{"formula": "AlIMgSe2", "sg": "P2/m", "case": "applied [001]–[010] shear of +3.6%", "xc": "PBEsol", "remark": "without LO-TO splitting", "highest phonon wavenumber at q = 0 (without LO–TO splitting) [1/cm]": 387}
{"formula": "RhSn", "sg": "P63/mmc", "xc": "r²SCAN", "lowest Γ-point phonon frequency excluding acoustic modes (imaginary reported as negative) [1/cm]": 142.3}
{"formula": "GaInSeTe", "case": "nanosheet", "xc": "PBE0@PBE", "computed minimum direct band gap [eV]": 1.788}
{"formula": "Ag3Bi", "sg": "P-6m2", "xc": "revPBE", "DOS near E_F (about ±0.2 eV) [states/eV per atom]": 0.363, "mean Fermi speed [10⁵ m/s]": 8.923}
{"formula": "CrB-type ScSi", "xc": "r²SCAN", "lowest Γ-point phonon frequency excluding acoustic modes (imaginary reported as negative) [1/cm]": 191.9}
{"formula": "HfSSe3Sn", "sg": "P3m1", "case": "+2% isotropic strain within the (0001) plane", "xc": "LDA", "hole effective mass (harmonic mean over directions) [m_0]": 0.537}
{"formula": "Ni3Cu3Sn2", "sg": "Amm2", "xc": "PBEsol", "length of lattice vector a [Å]": 4.246, "unit cell dimension b [Å]": 5.354, "c [Å]": 9.192, "density ρ [g cm⁻³]": 9.603, "mean nearest-neighbour distance [Å]": 2.542}
{"formula": "AsGa2In2Sb3", "sg": "Cm", "xc": "PET-OMat-S+D3(BJ) (machine-learned potential)", "Debye characteristic temperature from elastic data [K]": 221.6}
{"formula": "Pd2GeSi", "sg": "P21", "xc": "LDA", "average volume per atom [Å^3/atom]": 14.7}
{"formula": "wurtzite GaP", "case": "+0.8% isotropic strain within the (10-10) plane", "experimental value": "GaP (F-43m): electron mass 0.25 m_e (n-type, cyclotron mass, B along [100], pulsed-field cyclotron resonance)", "xc": "PBE", "average electron effective mass [m_0]": 0.18}
{"formula": "CaF2", "sg": "Fm-3m", "case": "-1% biaxial strain in the (001) plane", "xc": "PW91", "average electron effective mass [m_0]": 0.55}
{"formula": "GeBi3SbTe7", "sg": "P3m1", "case": "at 1 GPa", "xc": "GLLB-SC", "computed minimum direct band gap [eV]": 0.611}
{"formula": "CdZnS2", "sg": "P3m1", "xc": "HSE06", "computed E_gap [eV]": 2.53}
{"formula": "InPdSn2", "sg": "P-3m1", "case": "ε_biax = +2.4% in the (10-10) plane, all other strains zero", "xc": "revPBE", "DOS near E_F (about ±0.2 eV) [states/eV per atom]": 0.414, "mean Fermi speed [10⁵ m/s]": 7.364}
{"formula": "ZnTiCS", "sg": "R3m", "xc": "PBE", "computed E_gap [eV]": 0.54}
{"formula": "AlN2Sc", "sg": "P3m1", "xc": "r²SCAN", "lowest Γ-point phonon frequency excluding acoustic modes (imaginary reported as negative) [1/cm]": 115.4, "direction-averaged optical dielectric constant": 5.332, "orientationally averaged refractive index in the long-wavelength limit": 2.309, "birefringence (n_e − n_o)": -0.016}